Calculated properties

Calculations on H⁺ fragment ion production via e⁻ + NSi2H6 → SiH3NSiH2 + H⁺ + 2e⁻ in the gas phase (parent molecule: disilylaminyl radical) with ωB97M-V//ωB97X-D3(BJ) (remark: not checked against measurements) yield a thermochemical threshold at 0 K of 15.17 eV.

With HSE06 on r²SCAN geometries, we obtain for an O atom (bonded to 1 In, 1 Ga and 2 Zn; to 1 Ga and 2 Zn without the defect; 3.00 Å from the defect) at an O vacancy (charge 0; the missing O was bonded to 2 Ga and 2 Zn; nearest metals Ga at 1.5 Å, Zn at 1.8 Å, Zn at 1.9 Å, Ga at 2.4 Å and Zn at 3.5 Å) in melt-quenched amorphous InGaZnO4 (quench rate 3 K/ps) (remark: such values missed their lab check; a learned potential made the glass) a ¹⁷O quadrupolar coupling constant C_Q of 3.16 MHz.

With r²SCAN+rVV10, we obtain for the reaction [C8H20NSi]* + HfCl4 → Cl* + [C8H20NSi]HfCl3* at a full inhibitor layer of butyl(dimethylamino)dimethylsilane (bound by SiMe2(nBu)(NMe2) → SiC8H20N* + ½ H2; 2.0 per nm²) on clean tungsten (110) surface (A = 1.48 nm² per cell) (remark: not checked against measurements; from a constrained structure, not a true saddle) a saddle-point energy relative to the isolated reactants of 0.61 eV and an activation barrier from the adsorbed state of 1.03 eV.

With HSE06 (partly with r²SCAN force constants) + T-matrix and Boltzmann transport, we obtain for a Ge_Sn center in cassiterite (SnO2) (neutral defects, 1 × 10²⁰ cm⁻³, directionally averaged) (remark: the same calculation in r2SCAN missed its lab check) a phonon thermal conductivity at 300 K with the defect's mass mismatch but unchanged force constants of 44.9 W m-1 K-1 and a phonon thermal conductivity at 300 K with defect-induced force-constant changes but no mass difference of 44.8 W m-1 K-1.

With r²SCAN ΔSCF on r²SCAN+rVV10 geometries, we obtain for a surface Ru atom (bonded to O and 9 Ru, and to Ru of the adsorbate; 1.1 Å below the adsorbate-free surface's top heavy atom) beside the adsorbed product of the step RuCp2 → Ru(C5H5)* + C5H5* on Ru(0001), with a quarter layer of O in hcp hollows (2×2) (coverage 0.99 per nm²) (remark: its lab check passed, but had no case like this; the product may have lower forms) an EB(Ru 3d5/2) (EF = 0, calibrated to one experimental line) of 280.09 eV, a Ru 3d5/2 relative binding energy (substrate line set to zero) of 0.10 eV, an initial-state term of ΔEB(Ru 3d5/2) relative to the substrate line of 0.17 eV and a Ru 3d5/2 final-state shift vs. the substrate line of -0.07 eV.

Calculations on a single Sr atom on free-standing graphene with an O-doped divacancy (4 rim C atoms replaced by O) (adsorption site, 70-atom periodic sheet) with r²SCAN+rVV10 yield a WF, atom side of 4.10 eV.

With PBE0-D4//rev-vdW-DF2, we obtain for solid In(acac)(Me)2 (crystal of discrete molecules packed in P-1, 2 f.u. in the primitive cell) (remark: the same calculation in rev-vdW-DF2 missed its lab check on differences between like compounds; melting and decomposition are ignored; this method overstates metal-organics' vapor pressures, on average over tenfold) a log₁₀(P_sat/Pa) at 0 °C of 0.1, a log₁₀(P_sat/Pa) at 25 °C of 1.5, a log₁₀(P_sat/Pa) at 50 °C of 2.7, a log₁₀(P_sat/Pa) at 100 °C of 4.5 and a T_subl at p_sat = 1 Torr of 311 K.

With DFT-HSE06, we obtain for interstitial C in monoclinic HfO2 (space group P21/c) (net spin 1 μB at charge -1 and 0 μB at charge -2, in a metastable form at charge -1) (remark: one charge is never the lowest (negative U)) a generalized coordinate change ΔQ, charge states -1/-2 of 2.86 amu^½ Å and a largest atom displacement on changing charge state, -1/-2 of 0.28 angstrom.

With RPBE, we obtain for the coherent interface of Rh(111) with Ru(0001) (surface cell ratio 1:1, misorientation 0°, Ru strain ε1 = -0.6%, ε2 = -0.6%) (remark: not checked against measurements; an idealized interface) a work of cleaving inside the Rh, leaving its interfacial layer attached of 3.48 J m⁻².

Calculations on an O atom (bonded to 4 In at 2.06 to 2.44 Å) in amorphous 5:1:6 indium-gallium-zinc oxide (quenched, defect-free, sample ID 2) with r²SCAN with semicore states (remark: such values missed their lab check; a learned potential made the glass) yield a ¹⁷O quadrupolar coupling constant C_Q of -1.29 MHz.

Calculations on chd adsorbed on Al-terminated Al3Ti(110) (chd: 1,3-cyclohexadiene) with optB88-vdW//rev-vdW-DF2 (remark: the same calculation in rev-vdW-DF2 missed its lab check) yield an Ead (negative = bound) of -0.83 eV and a ΔEf [CH4(g)/H2(g) reference] of 5.67 eV.

With r²SCAN+rVV10, we obtain for a 0°-aligned MoS2/MoS2 bilayer (bottom layer AbA, top layer BcB) (in-plane lattice strained +2% along both axes, site letters run upward, cations lowercase and anions uppercase) (remark: not checked against measurements) a calculated energy gap of 0.84 eV.